Calculated properties

C6H16ClIN2Zn (C2/c, No. 15), at 2 gigapascals | HSE06+D3(BJ) | calculated minimum vertical band gap 6.060 eV
Sr3In2O6 (strontium indium oxide) (I4/mmm, No. 139) | hybrid DFT (HSE06) | calculated minimum vertical band gap 3.191 eV | median photon energy hν for optical transitions 9.834 eV
Ta2MoO8 (tantalum molybdenum oxide) (Cmm2, No. 35), shear strain of +2.25% between the [010] and [001] directions | HSE06@PBE (remark: doubtful: the cells may differ in a second way, such as a distortion that only some of them made, so their differences needn't come from the stated change) | calculated minimum vertical band gap 3.251 eV
Hg3S2Se (R3m) | r²SCAN0 | calculated minimum vertical band gap 0.841 eV
hexagonal Y2O3 (P-3m1, No. 164), -3.6% uniaxial deformation along [1-100] | hybrid DFT (HSE06) | calculated minimum vertical band gap 6.024 eV | direction-averaged hole mass m_h (harmonic mean) 0.898 m_e | E_strained − E_unstrained 5.602 meV/atom | uniaxial stress σ (positive in tension) -3.981 GPa; vs measured: unstrained Y2O3 (Ia-3): band gap = 5.6 eV (approximate)
LaFBr2 (R3m, No. 160), in the unit cell of LaFI2 | DD-RSH-CAM | calculated minimum vertical band gap 6.928 eV
SbN2F5 (Immm, No. 71) | r²SCAN+D3(BJ) | calculated minimum vertical band gap 5.031 eV
Al4GaN2As3 (I-4m2, No. 119), at 12 gigapascals | HISS | calculated minimum vertical band gap 0.443 eV